Calculated properties

Q: What does HSE06 give for a substitutional iron impurity at the silicon site in glassy La18.18Si18.18O63.64 (mean over sites) (remark: this method missed its lab check; a learned potential made the glass)?
A: The vertical defect level above E_v, charge state -1 to -2 is 5.38 eV, the unrelaxed charge transition level, energy below E_CBM, -1 → -2 in the -1 geometry is 0.45 eV, the vertical defect level above E_v, charge state -2 to -1 is 2.36 eV, the unrelaxed charge transition level, energy below E_CBM, -2 → -1 in the -2 geometry is 3.48 eV, the vertical defect level above E_v, charge state -3 to -2 is 3.87 eV and the unrelaxed charge transition level, energy below E_CBM, -3 → -2 in the -3 geometry is 1.98 eV.

Task: estimate the r²SCAN result for glassy 69.9SiO2-20.5La2O3-9.6TiO2 (mol%) (remark: a learned potential made the glass).
Answer: computed band gap (tail states included) 3.743 eV

Q: What does r2SCAN+rVV10 give for glassy In8Ga5Te87 (remark: a learned potential made the glass; this method failed its lab check; its conductivities tend to be low)?
A: The κ_AF(100 K) is 0.125 W/m·K, the κ_AF(150 K) is 0.129 W/m·K, the κ_AF(200 K) is 0.131 W/m·K, the κ_AF(250 K) is 0.132 W/m·K, the κ_AF(400 K) is 0.132 W/m·K and the κ_AF(500 K) is 0.133 W/m·K.

Task: estimate the r2SCAN+rVV10 result for amorphous As10Ge6Te76Se8 (remark: a learned potential made the glass).
Answer: isochoric specific heat capacity from harmonic phonons at 500 K 0.214 kJ/(kg K) and isochoric specific heat capacity from harmonic phonons at 600 K 0.215 kJ/(kg K)

Q: What does r2SCAN+rVV10 give for glassy 61La2O3-39Al2O3 (mol%) (remark: a learned potential made the glass)?
A: The isochoric specific heat capacity from harmonic phonons at 500 K is 0.470 kJ/(kg K) and the isochoric specific heat capacity from harmonic phonons at 600 K is 0.484 kJ/(kg K).

Q: What does r²SCAN give for melt-quenched amorphous Zr67W33 (remark: a learned potential made the glass; some cells are partly ordered; this method failed its lab check)?
A: The total thermal conductivity at 100 K is 2.17 W/m·K, the total thermal conductivity at 150 K is 3.09 W/m·K, the total thermal conductivity at 200 K is 3.98 W/m·K, the total thermal conductivity at 250 K is 4.85 W/m·K, the total thermal conductivity at 400 K is 7.48 W/m·K and the total thermal conductivity at 500 K is 9.24 W/m·K.

Task: estimate the r2SCAN+rVV10 result for glassy 68.1In2O3-31.9GeO2 (mol%) (remark: a learned potential made the glass).
Answer: gravimetric density 6.567 g/cm³, modulus of elasticity in tension 103.033 GPa, mean cationic coordination number ⟨CN⟩ 5.603, average distance between bonded atoms 2.116 Å and formation energy -1.789 eV per atom

Task: estimate the r2SCAN+rVV10 result for glassy 65.9SiO2-9.9Al2O3-14.3ZrO2-9.9MgO (mol%) (remark: a learned potential made the glass).
Answer: gravimetric density 2.862 g/cm³, modulus of elasticity in tension 86.445 GPa, mean cationic coordination number ⟨CN⟩ 4.371, average distance between bonded atoms 1.780 Å and formation energy -3.067 eV per atom